{"formula": "Ba2CuZnGe2", "sg": "P-6m2", "xc": "r2SCAN", "phonon contribution to the basal-plane electrical resistivity at 300 K [uOhm cm]": 26.93, "λ": 0.299}
{"formula": "NbVMo2", "sg": "P4/mmm", "xc": "r2SCAN", "phonon contribution to the basal-plane electrical resistivity at 300 K [uOhm cm]": 5.358, "c-axis ρe-ph at 300 K [uOhm cm]": 5.426, "λ": 0.311, "electron mean free path at 300 K [nm]": 12.68}
{"formula": "Zr2PdAuCu2In2", "sg": "P-4m2", "xc": "r2SCAN", "phonon contribution to the basal-plane electrical resistivity at 300 K [uOhm cm]": 20.40, "c-axis ρe-ph at 300 K [uOhm cm]": 21.89, "λ": 0.258, "electron mean free path at 300 K [nm]": 10.72}
{"formula": "Hf4AsGaN2", "sg": "P-6m2", "case": "on the lattice of Hf4AuGaN2", "xc": "PBEsol", "phonon contribution to the basal-plane electrical resistivity at 300 K [uOhm cm]": 34.37, "c-axis ρe-ph at 300 K [uOhm cm]": 66.12, "λ": 0.457, "electron mean free path at 300 K [nm]": 5.072}
{"formula": "TiAgZnIn", "sg": "P4mm", "xc": "r2SCAN", "phonon contribution to the basal-plane electrical resistivity at 300 K [uOhm cm]": 21.17, "c-axis ρe-ph at 300 K [uOhm cm]": 22.58, "λ": 0.292, "electron mean free path at 300 K [nm]": 7.479}
{"formula": "MgAlB4", "sg": "P6/mmm", "case": "2 + 2 superlattice", "xc": "PBEsol", "phonon contribution to the basal-plane electrical resistivity at 300 K [uOhm cm]": 3.805, "λ": 0.368, "electron mean free path at 300 K [nm]": 35.83}
{"formula": "TaGa2Al", "sg": "I-4m2", "xc": "r2SCAN", "remark": "doubtful", "phonon contribution to the basal-plane electrical resistivity at 300 K [uOhm cm]": 23.65, "c-axis ρe-ph at 300 K [uOhm cm]": 35.92, "λ": 0.118, "electron mean free path at 300 K [nm]": 27.27}
{"formula": "BePd2", "sg": "I4/mmm", "xc": "PBEsol", "phonon contribution to the basal-plane electrical resistivity at 300 K [uOhm cm]": 3.065, "c-axis ρe-ph at 300 K [uOhm cm]": 5.326, "λ": 0.173, "electron mean free path at 300 K [nm]": 26.47}
{"formula": "Mo3Ru2Cu", "sg": "P4/mmm", "xc": "r2SCAN", "phonon contribution to the basal-plane electrical resistivity at 300 K [uOhm cm]": 16.62, "c-axis ρe-ph at 300 K [uOhm cm]": 36.48, "λ": 0.930, "electron mean free path at 300 K [nm]": 3.657}
{"formula": "TaTiMo3", "sg": "I4mm", "xc": "r2SCAN", "phonon contribution to the basal-plane electrical resistivity at 300 K [uOhm cm]": 9.744, "c-axis ρe-ph at 300 K [uOhm cm]": 17.20, "λ": 0.467, "electron mean free path at 300 K [nm]": 6.836}
{"formula": "YAlGe", "sg": "P-62m", "xc": "PBEsol", "remark": "doubtful", "phonon contribution to the basal-plane electrical resistivity at 300 K [uOhm cm]": 120.3, "c-axis ρe-ph at 300 K [uOhm cm]": 80.49, "λ": 0.406, "electron mean free path at 300 K [nm]": 4.503}
{"formula": "V3N2", "sg": "R-3c", "xc": "r2SCAN", "phonon contribution to the basal-plane electrical resistivity at 300 K [uOhm cm]": 56.29, "c-axis ρe-ph at 300 K [uOhm cm]": 53.88, "λ": 0.723, "electron mean free path at 300 K [nm]": 2.270}
{"formula": "Sc3PdGa3Ge2", "sg": "P-62m", "xc": "r2SCAN", "phonon contribution to the basal-plane electrical resistivity at 300 K [uOhm cm]": 52.04, "c-axis ρe-ph at 300 K [uOhm cm]": 75.68, "λ": 0.513, "electron mean free path at 300 K [nm]": 4.382}
{"formula": "CaHfPt2", "sg": "P4/mmm", "xc": "r2SCAN", "phonon contribution to the basal-plane electrical resistivity at 300 K [uOhm cm]": 12.79, "c-axis ρe-ph at 300 K [uOhm cm]": 18.55, "λ": 0.352, "electron mean free path at 300 K [nm]": 9.116}
{"formula": "NbPt3", "sg": "P4/mmm", "case": "on the lattice of MoPt3", "xc": "r2SCAN", "phonon contribution to the basal-plane electrical resistivity at 300 K [uOhm cm]": 7.812, "c-axis ρe-ph at 300 K [uOhm cm]": 22.27, "λ": 0.499, "electron mean free path at 300 K [nm]": 7.201}
{"formula": "Y3PdZn2", "sg": "P4/mmm", "xc": "r2SCAN", "phonon contribution to the basal-plane electrical resistivity at 300 K [uOhm cm]": 30.46, "c-axis ρe-ph at 300 K [uOhm cm]": 54.25, "λ": 0.449, "electron mean free path at 300 K [nm]": 4.366}
{"formula": "ordered MoAs0.4P0.6", "sg": "P-6m2", "case": "on the lattice of Ta5As2P3", "xc": "r2SCAN", "phonon contribution to the basal-plane electrical resistivity at 300 K [uOhm cm]": 21.51, "c-axis ρe-ph at 300 K [uOhm cm]": 16.91, "λ": 0.342, "electron mean free path at 300 K [nm]": 6.515}
{"formula": "V3Nb3Pt2", "sg": "R32", "xc": "PBEsol", "remark": "doubtful", "phonon contribution to the basal-plane electrical resistivity at 300 K [uOhm cm]": 240.4, "c-axis ρe-ph at 300 K [uOhm cm]": 231.5, "λ": 1.816, "electron mean free path at 300 K [nm]": 0.705}
{"formula": "Zr2MoRh", "sg": "P4/mmm", "xc": "r2SCAN", "phonon contribution to the basal-plane electrical resistivity at 300 K [uOhm cm]": 27.92, "c-axis ρe-ph at 300 K [uOhm cm]": 30.81, "λ": 0.580, "electron mean free path at 300 K [nm]": 4.902}
{"formula": "V2MoSi2", "sg": "P4/mbm", "xc": "r2SCAN", "phonon contribution to the basal-plane electrical resistivity at 300 K [uOhm cm]": 48.68, "c-axis ρe-ph at 300 K [uOhm cm]": 89.02, "λ": 0.680, "electron mean free path at 300 K [nm]": 2.550}
{"formula": "Au3Al", "sg": "P-6m2", "xc": "r2SCAN", "phonon contribution to the basal-plane electrical resistivity at 300 K [uOhm cm]": 12.57, "c-axis ρe-ph at 300 K [uOhm cm]": 10.50, "λ": 0.343, "electron mean free path at 300 K [nm]": 14.48}
{"formula": "WAl", "sg": "P4/nmm", "xc": "PBEsol", "phonon contribution to the basal-plane electrical resistivity at 300 K [uOhm cm]": 12.02, "c-axis ρe-ph at 300 K [uOhm cm]": 29.96, "λ": 0.291, "electron mean free path at 300 K [nm]": 9.869}
{"formula": "RuPt2Li", "sg": "P4/mmm", "case": "on the lattice of RuPt2Au", "xc": "PBEsol", "phonon contribution to the basal-plane electrical resistivity at 300 K [uOhm cm]": 10.60, "c-axis ρe-ph at 300 K [uOhm cm]": 39.90, "λ": 0.421, "electron mean free path at 300 K [nm]": 6.044}
{"formula": "TiCu2Al", "sg": "P4/mmm", "xc": "r2SCAN", "phonon contribution to the basal-plane electrical resistivity at 300 K [uOhm cm]": 41.86, "c-axis ρe-ph at 300 K [uOhm cm]": 17.36, "λ": 0.505, "electron mean free path at 300 K [nm]": 3.618}
{"formula": "SrPt2ZnCd", "sg": "I-4m2", "case": "on the lattice of SrPt2ZnIn", "xc": "PBEsol", "phonon contribution to the basal-plane electrical resistivity at 300 K [uOhm cm]": 17.11, "c-axis ρe-ph at 300 K [uOhm cm]": 9.900, "λ": 0.302, "electron mean free path at 300 K [nm]": 11.90}
{"formula": "CaLaAuCu", "sg": "P3m1", "xc": "r2SCAN", "phonon contribution to the basal-plane electrical resistivity at 300 K [uOhm cm]": 61.32, "c-axis ρe-ph at 300 K [uOhm cm]": 56.53, "λ": 0.566, "electron mean free path at 300 K [nm]": 3.071}
{"formula": "Ti4GaGe", "sg": "P4/mmm", "case": "on the lattice of V4GaGe", "xc": "PBEsol", "phonon contribution to the basal-plane electrical resistivity at 300 K [uOhm cm]": 43.20, "c-axis ρe-ph at 300 K [uOhm cm]": 32.21, "λ": 0.344, "electron mean free path at 300 K [nm]": 4.265}
{"formula": "Ca2RuZn3", "sg": "R-3m", "xc": "r2SCAN", "phonon contribution to the basal-plane electrical resistivity at 300 K [uOhm cm]": 48.39, "c-axis ρe-ph at 300 K [uOhm cm]": 31.35, "λ": 0.405, "electron mean free path at 300 K [nm]": 6.018}
{"formula": "In2AlP3", "sg": "P-3m1", "xc": "r2SCAN", "phonon contribution to the basal-plane electrical resistivity at 300 K [uOhm cm]": 72.87, "c-axis ρe-ph at 300 K [uOhm cm]": 67.42, "λ": 1.319, "electron mean free path at 300 K [nm]": 2.061}
{"formula": "SrIn2", "sg": "P4/nmm", "xc": "PBEsol", "phonon contribution to the basal-plane electrical resistivity at 300 K [uOhm cm]": 22.35, "c-axis ρe-ph at 300 K [uOhm cm]": 200.2, "λ": 0.323, "electron mean free path at 300 K [nm]": 9.339}
{"formula": "Zr2TaSi2", "sg": "P4/mbm", "xc": "r2SCAN", "phonon contribution to the basal-plane electrical resistivity at 300 K [uOhm cm]": 14.41, "c-axis ρe-ph at 300 K [uOhm cm]": 17.16, "λ": 0.174, "electron mean free path at 300 K [nm]": 13.29}
{"formula": "La2Cu2I", "sg": "P-6m2", "case": "on the lattice of La2Ni2I", "xc": "r2SCAN", "phonon contribution to the basal-plane electrical resistivity at 300 K [uOhm cm]": 77.13, "c-axis ρe-ph at 300 K [uOhm cm]": 501.8, "λ": 0.683, "electron mean free path at 300 K [nm]": 2.373}